Calculated properties

Q: What does optB88-vdW//rev-vdW-DF2 give for atomic oxygen bound to Ir(211) in the presence of 1.6 preadsorbed Cp ligands per nm² (1.82 nm² cell) (remark: the same calculation in rev-vdW-DF2 missed its lab check on clean surfaces; the clean surface's cell may differ in width)?
A: The change in adsorption energy relative to the clean surface (positive = weaker binding) is 0.01 eV.

Q: What does DD-PBE0 on HSE06 geometries give for the C$_\text{O}$–C$_\text{O}$ pair in o-hafnia (Pca2$_{1}$) (charge +1, spin 1/2, on the O site with 4 Hf at a mean 2.18 Å and the O site with 4 Hf at a mean 2.18 Å, about C1 symmetry, nucleus: Hf with 6 O at 1.97 to 2.48 Å and 2 C at 2.27 to 2.29 Å, 2.27 Å from the atom with the most spin) (remark: hardly checked against measurements for such a metal; the electron may be partly the host's own; the orbital term is left out, and may be large; the isotropic part lacks core polarization)?
A: The isotropic component of the ¹⁷⁷Hf hyperfine tensor is -19.6 MHz and the axial part (A∥ − A$_{iso}$)/2 of the ¹⁷⁷Hf hyperfine tensor is 6.01 MHz.

Task: estimate the HSE06 on r2SCAN geometries result for an In atom (bonded to 5 O; 3.11 Å from the defect) at interstitial H (charge +1; as a hydroxyl; nearest metals Ga at 2.4 Å, Ga at 2.5 Å, In at 2.7 Å, Ga at 2.9 Å and Ga at 3.0 Å) in amorphous 2:3:1 indium-gallium-zinc oxide (remark: such values missed their lab check, which had only other elements; a learned potential made the glass).
Answer: ¹¹⁵In nuclear quadrupole coupling constant (C_Q) 216 MHz

Q: What does PBEsol on HSE06 geometries give for C on O's site next to Ca on Ga's site in β-Ga2O3 (C2/m) (charge 0, spin 1/2, on the O site with 3 Ga at a mean 1.91 Å and the Ga site with 6 O at a mean 2.00 Å, about C1 symmetry, nucleus: O with 1 C at 1.42 Å and 2 Ga at 1.91 to 2.18 Å, 1.42 Å from the atom with the most spin)?
A: The ¹⁷O hyperfine coupling (A$_{xx}$ + A$_{yy}$ + A$_{zz}$)/3 is -7.88 MHz, the anisotropic ¹⁷O hyperfine coupling constant b (A∥ = a + 2b) is -24.6 MHz, the electric quadrupole interaction constant eQV_zz/h of O-17 is -6.87 MHz and the spin-up minus spin-down electron count in the atom's Voronoi cell is 0.144 electrons.

Task: estimate the HSE06 on r2SCAN geometries result for an O atom (bonded to 4 Zn; 3.23 Å from the defect) at an O vacancy (charge 0; the missing O was bonded to 2 In and 2 Zn; nearest metals In at 1.7 Å, Zn at 1.7 Å, In at 2.4 Å, Zn at 2.7 Å and Zn at 3.1 Å) in amorphous 5:1:6 indium-gallium-zinc oxide (remark: such values missed their lab check; a learned potential made the glass).
Answer: nuclear quadrupole coupling constant C_Q of ¹⁷O 2.40 MHz

Q: What does PBEsol on HSE06 geometries give for Sc on Al's site next to Si on Al's site in wurtzite AlN (P63mc) (charge 0, spin 1/2, about C1 symmetry, nucleus: Al with 4 N at 1.87 to 1.90 Å, 5.29 Å from the atom with the most spin)?
A: The ²⁷Al nuclear quadrupole coupling constant (NQCC) is 2.34 MHz and the spin-up minus spin-down electron count in the atom's Voronoi cell is 0.008 electrons.

Task: estimate the ωB97M-V/SMD//B3LYP-D4 result for the aqueous cleavage of the Ge-Ge bond of GeF3-GeH3 (a cluster model of germanium) by water (3 further explicit waters, in pure water, associative path) (remark: this method missed its lab check).
Answer: ΔG of the product complex vs. separated reactants (25 °C) 20.3 kJ mol⁻¹

Task: estimate the DD-PBE0 on HSE06 geometries result for the N$_\text{O}$–F$_\text{O}$ pair in corundum (aluminum oxide) (charge +1, spin 1/2, about C1 symmetry, nucleus: F with 3 Al at 1.89 to 2.16 Å, part of the defect, 2.66 Å from the atom with the most spin).
Answer: Fermi contact hyperfine constant for ¹⁹F -12.7 MHz, anisotropic ¹⁹F hyperfine constant b (A∥ = a + 2b) 2.85 MHz and spin-up minus spin-down electron count in the atom's Voronoi cell -0.001 electrons

Q: What does DFT-HSE06 give for Cr on Hf's site in HfZrO4 (Pc) (net spin 3 μB at charge -1 and 4 μB at charge -2)?
A: The (1−/2−) level relative to the valence band maximum is 4.21 eV and the (1−/2−) level's depth below the conduction band minimum is 1.41 eV.

Q: What does DFT-HSE06 give for the point defect Co$_\text{i}$ in zinc-blende SiGe (an ordered alloy, charge 0, spin 3/2, about Td symmetry, nucleus: Ge with 4 Si at 2.40 to 2.41 Å, 4.86 Å from the atom with the most spin, mean of 4 alike)?
A: The spin-up minus spin-down electron count in the atom's Voronoi cell is 0.017 electrons, the spin-up minus spin-down s occupation in the atom's PAW sphere is 0.008 electrons and the p-orbital spin population in the atom's PAW sphere is 0.004 electrons.

Task: estimate the DFT (LDA) result for Al/Ta co-substituted Pca2₁ Hf$_{0.5}$Zr$_{0.5}$O$_{2}$ (Al on 6.25% of cation sites, Ta on 6.25% of cation sites) ((001) film at -2% biaxial strain, one quasi-random Hf14Zr14Al2Ta2O64 cell, uniform polarization reversal with the polar and spacer layers swapping roles) (remark: the same calculation in r2SCAN+rVV10 missed its lab check; real films switch at far lower fields).
Answer: homogeneous-switching coercive field from the path's steepest slope, forward 14.4 MV/cm and E$_{c}$ (intrinsic, max. path slope, backward) 12.6 MV/cm

Q: What does DFT-r2SCAN give for an O atom (bonded to 4 In at 2.09 to 2.25 Å) (the higher in coupling of 2 such) in amorphous oxide of In and Ga in the atomic ratio 3:1 (defect-free, quenched sample 8) (remark: such values missed their lab check; a learned potential made the glass)?
A: The nuclear quadrupole coupling constant C_Q of ¹⁷O is -1.62 MHz and the EFG asymmetry parameter η is 0.67.

Task: estimate the ωB97M-V//r2SCAN+rVV10 result for the reaction Zn* + PEt3(g) → Zn(PEt3)* at a top Zn atom (originally bonded to 5 F) on ZnF$_{2}$(110) slab (1.65 nm² cell) (remark: not checked against measurements).
Answer: energy change on ligand uptake -2.12 eV

Q: What does DFT-PBEsol give for a Pb monomer on Rh(111)?
A: The nearest-neighbour distance to Rh at the saddle point for the most facile hop is 2.66 Å, the transition-state height above the clean surface's topmost atom, for the lowest-barrier hop is 2.27 Å, the q$_{Bader}$ at the saddle point of the easiest hop is 0.53 e and the magnitude of the Hirshfeld atomic spin population N↑ − N↓ of the adatom at the easiest hop's saddle point is 0.00 Bohr magnetons.

Q: What does PBEsol ΔSCF on r2SCAN geometries give for Cd on Ga's site next to a vacancy of Ga in zinc-blende GaP (F-43m) (charge -2, atom: Cd with 4 P at 2.50 to 2.76 Å, part of the defect) (remark: such values missed their lab check, which had only other elements; one k-point can split like atoms by about 0.3 eV)?
A: The Cd 3d core-level shift with respect to Cd_Ga in the -1 charge state is 0.04 eV.

Q: What does DFT-PBEsol give for the band of the symmetric Mo-N stretch of N bonded to two C and two Mo (mixed with the motion of the slab's own bonds; one mode per cell) at the reacting site before the step NMe2* → NMe* + CH3* (earlier: NMe2 is adsorbed alone) on clean Mo(110) (1.1 nm² cell) (remark: such values missed their lab check in r2SCAN+rVV10)?
A: The ω$_{harm}$ is 319 cm-1.

Task: estimate the B2GP-PLYP-D3(BJ)//ωB97X-D3(BJ) result for the gas-phase dissociative ionization e⁻ + TaCl4(Me-amd) → TaCl3(Me-amd)⁺ + Cl + 2 e⁻ (Me-amd: N,N'-dimethylacetamidinato) (remark: not checked against measurements).
Answer: thermodynamic energy threshold E$_{thr}$ at 0 K 9.84 eV

Task: estimate the RPBE//r2SCAN+rVV10 result for the etch step *WBr4 + *Br → WBr5(g) (the W is an adatom, and takes Br from the terrace) on W(110) bearing 0.9 terrace Br per nm² (1.13 nm² cell) (remark: not checked against measurements; its electronic state is in doubt).
Answer: E(adsorbed product, lowest form found) − E(reactant state) 1.00 eV

Task: estimate the transition-state theory on PBE0-D3(BJ) on r2SCAN+rVV10 geometries result for one Cl2 molecule in glassy GeS$_{2}$ (remark: not checked against measurements; a learned potential made the glass; may hold only below about 10^3 Pa; for the intact gas, which may also react with the glass; uncertain by an order of magnitude or more; a real film may be far more permeable; in some cells the gas reacts beyond the saddle, or the barrier is only a lower bound for its path, or one of the path's saddles is unconfirmed, so the barrier may be too low).
Answer: common logarithm of the infinite-dilution permeability in mol m⁻¹ s⁻¹ Pa⁻¹ at T = 25 °C (median of 5 supercells) -25.4

Task: estimate the harmonic transition-state theory on RPBE//rev-vdW-DF2 result for the reaction CHCHCH* → C2H2* + CH* on Al/Cu-terminated η2-CuAl(001) (axes b < c < a) (remark: the surface itself rearranges).
Answer: log10 of the rate constant of the forward reaction in s⁻¹ at 200 °C -9.9, log10 of the rate constant of the forward reaction in s⁻¹ at 300 °C -5.9, log10 of the rate constant of the forward reaction in s⁻¹ at 400 °C -3.1 and log10 of the reverse reaction rate per site in s⁻¹ at unit coverages and 300 °C -1.8

Task: estimate the harmonic transition-state theory on optB88-vdW//rev-vdW-DF2 result for the elementary step SiH$_{4}$* → SiH$_{3}$* + H* on tetragonal MoSi$_{2}$(112) (Si termination) with PF$_{3}$ pre-adsorbed at 4.0 per nm² (1.24 nm² cell) (remark: the same calculation in rev-vdW-DF2 missed its lab check on clean surfaces' barriers; the layer has a lower arrangement that the search missed; the surface itself rearranges; counts from the reactant's rearranged layer; the top may be too high, as its layer is in a higher form than the reactant's; the search may have missed a lower arrangement of the layer).
Answer: log10 of the reactive sticking coefficient at 300 °C, neglecting site blocking by the layer -7.2

Task: estimate the PBEsol on HSE06 geometries result for the O$_\text{i}$–Ta$_\text{Zr}$ pair in m-zirconium dioxide (charge 0, spin 1/2, about C1 symmetry, nucleus: Ta with 7 O at 1.94 to 2.31 Å, part of the defect, 3.73 Å from the atom with the most spin) (remark: transition-metal guests' couplings missed their lab check; this charge is never the stable one; the PAW potential made test molecules' isotropic parts too large; the isotropic part lacks core polarization).
Answer: A$_{iso}$(¹⁸¹Ta) -0.82 MHz

Q: What does B3LYP-D4/C-PCM give for the first transition state in the aqueous cleavage of the Si-C bond of Si(CH3)(OH)2-CH3 (a cluster model of a low-k organosilicate) by F⁻ (3 further explicit waters, etchant at 1 mol/L, associative path; at this point: Si-F forms)?
A: The Si–C(leaving group) distance is 1.867 Å, the imaginary frequency (absolute value) is 149 cm-1, the forming Si–F bond distance is 2.257 Å and the entering group–reaction centre–leaving group angle is 83 deg.

Task: estimate the TASK on r2SCAN geometries result for Pb-substituted GaN (P63mc, Ga-site dopant fraction 2.78%, dopant concentration 1.2×10²¹ cm⁻³) (periodic array of neutral dopants, at the undoped r2SCAN lattice, no spin-orbit coupling) (remark: not checked against measurements).
Answer: computed mean energy of the majority-spin Pb s level in the gap above the valence band edge 2.19 eV, computed majority-spin Pb s gap-level bottom above the VBM 1.90 eV, computed upper edge of the majority-spin lead s level in the band gap above the valence-band maximum 2.26 eV, occupancy of the majority-spin in-gap Pb s level 100 % and fraction of the majority-spin Pb s in-gap state localized on Pb 32 %

Task: estimate the RPBE on r2SCAN geometries result for the point defect In$_\text{Ti}$ in titanium carbide (Fm$\bar{3}$m) (rich limits set by the pure elements or spontaneous vacancies, ignoring other compounds) (remark: not checked against measurements).
Answer: defect formation energy of dissolved In, Ti-rich chemical potentials, bulk In reference 5.61 eV and defect formation energy of dissolved In, C-rich chemical potentials, bulk In reference 5.11 eV

Q: What does DFT-r2SCAN give for a Zn atom (bonded to 4 O and 1 H; to 5 O without the defect; 1.91 Å from the defect) at an O vacancy holding two H (charge +2; as one H on metal and a hydroxyl; the missing O was bonded to 2 In and 2 Zn; nearest metals In at 2.1 Å, Zn at 2.1 Å, Zn at 2.4 Å, In at 2.8 Å and Zn at 3.0 Å) in amorphous oxide of In and Zn in the atomic ratio 1:2 (remark: not checked against measurements; a learned potential made the glass; without the cell's charged background, about 0.2 eV higher per unit of positive charge; with the core hole its sign may differ)?
A: The initial-state chemical shift of the Zn 1s binding energy from its mean in the defect-free film is 0.24 eV and the defect-induced initial-state shift in the Zn 1s binding energy of the same atom is 0.48 eV.

Task: estimate the r2SCAN ΔSCF result for In on Ga's site next to O on N's site in wurtzite GaN (P63mc) (charge +1, atom: In with 3 N at 2.08 to 2.09 Å and 1 O at 2.17 Å, part of the defect) (remark: such values missed their lab check, which had only other elements).
Answer: In 3d core-level shift with respect to In_Ga in the 0 charge state 0.88 eV, initial-state term of ΔE$_{B}$(In 3d) (reference: In on the Ga site, defect charge 0) 0.82 eV and final-state contribution to the In 3d core-level shift relative to In on the Ga site in charge state 0 0.06 eV

Q: What does DFT-r2SCAN give for interstitial H in amorphous In-Sn-Zn oxide (In:Sn:Zn = 3:1:2) (145-atom sample no. 6, Fermi level at the conduction band minimum, against ½H2) (remark: a learned potential made the glass; not checked against measurements)?
A: The E$_{form}$ (q = +1, most stable site) is -1.41 eV and the formation energy at the most stable site in charge state -1 (hydride only at charge -1) is 1.16 eV.

Task: estimate the ωB97M-V//ωB97X-D3(BJ) result for the protonolysis reaction Hf(CH$_{3}$O)Cl$_{3}$(g) + CH$_{3}$OH(g) → Hf(CH$_{3}$O)$_{2}$Cl$_{2}$(g) + HCl(g).
Answer: Eckart tunnelling factor κ at 100 °C for the highest TS 1, Eckart tunnelling factor κ at 200 °C for the highest TS 1, Eckart tunnelling factor κ at 300 °C for the highest TS 1 and Eckart tunnelling factor κ at 400 °C for the highest TS 1

Task: estimate the RPBE//r2SCAN+rVV10 result for the reaction OH* + H* → H2O(g) (recombinative desorption) at an adatom and the nearest rest atom (N-H and In-OH) on (0001)-oriented InN with a surface that is 2×2 reconstructed with N adatoms and otherwise covered by adsorbed hydrogen (1.30 nm² cell) (remark: not checked against measurements; a structure isn't fully relaxed).
Answer: reaction energy including product desorption 2.36 eV and product desorption energy 0.31 eV

Task: estimate the r2SCAN on HSE06 geometries result for the point defect Cr$_\text{La}$ in hexagonal lanthana (charge -1, spin 2, about C1 symmetry, nucleus: Cr with 4 O at 2.00 to 2.11 Å, part of the defect and with the most spin) (remark: not checked against measurements).
Answer: eQV_zz/h at the ⁵³Cr nucleus -21.9 MHz

Q: What does G0W0@ωB97X-D3(BJ)//ωB97X-D3(BJ) give for gaseous Si(OMe)3(dmp) (name: (3-dimethylaminopropyl)trimethoxysilane)?
A: The binding energy of occupied level 13 counted down from the HOMO, degenerate levels counted once is 14.6 eV, the binding energy of occupied level 14 counted down from the HOMO, degenerate levels counted once is 14.6 eV, the binding energy of occupied level 15 counted down from the HOMO, degenerate levels counted once is 15.0 eV, the binding energy of occupied level 16 counted down from the HOMO, degenerate levels counted once is 15.2 eV, the binding energy of occupied level 17 counted down from the HOMO, degenerate levels counted once is 15.3 eV and the binding energy of occupied level 18 counted down from the HOMO, degenerate levels counted once is 15.4 eV.